PET-OMAD-S (machine-learned potential) run on wurtzite gallium nitride, uniaxial [0001] strain of +2%, laterally clamped finished: strain energy = 5.072 meV/atom, σ (uniaxial, tension positive) = 6.984 GPa
DFT (PBE) run on trigonal MgCd₃Zn₄O₈ (#156), +1% axial strain in the [0001] direction finished: strain energy = 0.534 meV/atom, σ (uniaxial, tension positive) = 1.303 GPa
PET-MAD-S 1.6 (machine-learned potential) run on 2H-cuprous aluminate (#194), +1.2% equibiaxial strain in (0001) finished: strain energy = 3.152 meV/atom, half-trace of the in-plane stress tensor (compression negative) = 4.139 GPa
MACE-MPA-0 (machine-learned potential) run on monoclinic Zn₂GaAl₃O₈ (#8), +2% axial strain in the [010] direction finished: strain energy = 1.916 meV/atom, σ (uniaxial, tension positive) = 2.946 GPa
PET-OMAD-S+D3(BJ) (machine-learned potential) run on nitratine (sodium nitrate), under +1.5% shear between [0001] and [11-20] finished: strain energy = 0.145 meV/atom, shearing stress (τ) = 0.266 GPa
DFT-LDA run on monoclinic InCu₃O₂ (#3), +1.2% equibiaxial strain in (001) finished: strain energy = 0.175 meV/atom, half-trace of the in-plane stress tensor (compression negative) = 0.158 GPa
CHGNet 0.3.0 (machine-learned potential) run on orthorhombic ReCoP (#62), under +1.12% shear between [010] and [100] (remark: doubtful: it relaxed to a cell whose proportions differ from the given one's by over 8%) finished: strain energy = -0.032 meV/atom, shearing stress (τ) = -0.049 GPa
MACE-MPA-0 (machine-learned potential) run on monoclinic Zr₂Ta₃C₅ (#12), +1.5% equibiaxial strain in (001) finished: strain energy = 11.42 meV/atom, half-trace of the in-plane stress tensor (compression negative) = 10.06 GPa
rigid-ion Morse (force field) run on trigonal Ba₂SrTi₃O₉ (#156), +1.5% equibiaxial strain in (001) (remark: doubtful) finished: strain energy = 6.310 meV/atom, half-trace of the in-plane stress tensor (compression negative) = 5.253 GPa
rigid-ion Morse (force field) run on orthorhombic SnGeO₄ (#65), +2% equibiaxial strain in (001) finished: strain energy = 12.01 meV/atom, half-trace of the in-plane stress tensor (compression negative) = 8.737 GPa
GFN1-xTB (tight binding) run on cubic boron phosphide, (001) biaxial strain, ε∥ = +2.4%, ε⊥ = 0 finished: strain energy = 16.19 meV/atom, half-trace of the in-plane stress tensor (compression negative) = 8.570 GPa
GFN1-xTB (tight binding) run on InGaN2 (R3m), +0.5% uniaxial strain along [0001] finished: strain energy = 0.141 meV/atom, σ (uniaxial, tension positive) = 0.605 GPa
DFT (PBE) run on hexagonal gallium phosphide, +1.5% equibiaxial strain in (0001) finished: strain energy = 4.969 meV/atom, half-trace of the in-plane stress tensor (compression negative) = 2.636 GPa
PET-MAD-S 1.6 (machine-learned potential) run on tetragonal TiMoN (#109), -2.4% axial strain in the [100] direction finished: strain energy = 8.607 meV/atom, σ (uniaxial, tension positive) = -9.463 GPa
PET-OMAD-S (machine-learned potential) run on tetragonal Ba₂HfZrP₄ (#99), (001) biaxial strain, ε∥ = +2%, ε⊥ = 0 finished: strain energy = 10.34 meV/atom, half-trace of the in-plane stress tensor (compression negative) = 2.883 GPa
SevenNet-l3i5+D3(BJ) (machine-learned potential) run on monoclinic SiGe₅N₈ (#6), +0.8% equibiaxial strain in (001) finished: strain energy = 1.541 meV/atom, half-trace of the in-plane stress tensor (compression negative) = 2.526 GPa
DFT-LDA run on tetragonal Fe₂CoNi (#123), -2.25% axial strain in the [100] direction (remark: doubtful: it includes the strain energy of another functional's geometry) finished: strain energy = -5.923 meV/atom
DFT (PBEsol) run on trigonal BeZnSe₂ (#156), under +3% shear between [1-100] and [0001] finished: strain energy = 1.714 meV/atom, shearing stress (τ) = 0.929 GPa
DFT (PBEsol) run on monoclinic Si₂CGe (#8), -1% equibiaxial strain in (010) finished: strain energy = 2.176 meV/atom, half-trace of the in-plane stress tensor (compression negative) = -2.099 GPa
DFT (PBE) run on α-silicon nitride, under +3% shear between [11-20] and [0001] finished: strain energy = 3.738 meV/atom, shearing stress (τ) = 3.729 GPa
EAM (force field) run on Co11Pd3 (P3m1), -1.2% biaxial strain in the (0001) plane finished: strain energy = 3.524 meV/atom, half-trace of the in-plane stress tensor (compression negative) = -4.029 GPa
PET-OMAD-S (machine-learned potential) run on orthorhombic ZrTiSi₂ (#31), -4.5% equibiaxial strain in (001) finished: strain energy = 68.01 meV/atom, half-trace of the in-plane stress tensor (compression negative) = -16.40 GPa
DFT-LDA run on tetragonal Hf₃ZrO₈ (#115), +1.2% equibiaxial strain in (001) finished: strain energy = 6.017 meV/atom, half-trace of the in-plane stress tensor (compression negative) = 7.339 GPa
PET-OMat-S (machine-learned potential) run on hexagonal Pt₆GeSi₂ (#174), +2% axial strain in the [0001] direction finished: strain energy = 2.203 meV/atom, σ (uniaxial, tension positive) = 2.250 GPa
DFT (PBE) run on PtNi4 (R-3m), +1% biaxial strain in the (0001) plane (remark: doubtful) finished: strain energy = 2.934 meV/atom
DFT (PBE) run on hexagonal Cd₄Ca₄As₃PCl₄ (#187), -0.5% equibiaxial strain in (0001) finished: strain energy = 0.651 meV/atom, half-trace of the in-plane stress tensor (compression negative) = -0.565 GPa
PET-OMAD-S (machine-learned potential) run on monoclinic Nb₆As₅P (#5), +1% equibiaxial strain in (001) finished: strain energy = 3.465 meV/atom, half-trace of the in-plane stress tensor (compression negative) = 3.278 GPa
DFT-LDA run on trigonal TiSi₂C₃ (#156), -1.5% equibiaxial strain in (0001) finished: strain energy = 7.486 meV/atom, half-trace of the in-plane stress tensor (compression negative) = -7.386 GPa
r2SCAN meta-GGA run on orthorhombic niobium(V) oxide (#65), +0.8% axial strain in the [100] direction (remark: doubtful: it includes the strain energy of another functional's geometry) finished: strain energy = -1.250 meV/atom
non-SCC DFTB (tight binding) run on orthorhombic silica (#20), -4.5% equibiaxial strain in (100) finished: strain energy = 17.29 meV/atom, half-trace of the in-plane stress tensor (compression negative) = -4.834 GPa
DFT (PBEsol) run on hexagonal CaHgOS (#186), +1.6% equibiaxial strain in (0001) finished: strain energy = 3.331 meV/atom, half-trace of the in-plane stress tensor (compression negative) = 1.693 GPa
rigid-ion Morse (force field) run on melilite-type Ba₂CoSi₂O₇, under +4.5% shear between [110] and [001] finished: strain energy = 3.763 meV/atom, shearing stress (τ) = 1.700 GPa